Mo2As2P (Imm2, no. 44)
functional: hybrid DFT (HSE06)
remark: doubtful: it includes the strain energy of another functional's geometry
energy of mixing from Mo2P3 and Mo2As3 in the P-6m2 structure: 32.27 meV/atom